According to r²SCAN, the Ba_Ca defect in CaNi3Al2 in P6/mmm (1 out of 6) has a substitution energy E_sub of 1.3 eV.
According to HSE, a (100)-oriented film of Sr2Pd2Ga (thickness ≈ 10 Å, indices referred to the ordered cell, Eu substituted for the outermost Sr) has a magnetic moment of 1.4 μB per atom.
At the r2SCAN+rVV10 level, Al substituting for Ge in Nb4GeC2Sb in P-6m2 (1 in 4) shows a substitution energy E_sub of 0.6 eV.
According to HSE, LiCd2GaTe4 in I-42m has an electron band mass of 0.15 m₀.
At the SG4 level, germanium carbide in P-6m2 shows a calculated direct gap Eg,dir of 1.328 eV.
According to LDA, the (111) facet of Cs2BiF6 in Fm-3m (slab thickness = 10.7 Å) (remark: doubtful: it includes the strain energy of another functional's geometry) has a surface energy σ of 0.1 J/m2.
According to r²SCAN, the (100) facet of Cu8Sn in I4/mmm (slab thickness = 7.8 Å) (remark: doubtful) has an electronic density of states near the Fermi level (within about 0.2 eV) of 0.323 states/eV per atom.
At the HSE12 level, the Ba_K defect in KFeFCl2 in P4/mmm (1 out of 6) (remark: doubtful) shows a calculated widest gap in the density of states around EF of 2.680 eV.
At the GFN1-xTB (tight binding) level, the V_Ge^{0} defect (next to 3 C) in ordered Ge1.5Si2.5C3 in Cm (cell size N_atoms = 42) shows an electronic density of states near the Fermi level (within about 0.4 eV) of 0.232 states/eV per atom.
According to r²SCAN, Ti8C2N in C2/m has an electronic density of states near the Fermi level (within about 0.4 eV) of 0.793 states/eV per atom.
At the HSE level, the (010) facet of Ag2SnSe2Te in Cmc21 (slab thickness = 11.3 Å) shows a calculated band-gap energy of 1.4 eV.
At the r²SCAN level, the P_N defect (next to 6 Ta) in Ta3MoN2 in P3m1 (1 out of 8) shows an average bond length at the dopant site (6 nearest neighbors) of 2.323 Å.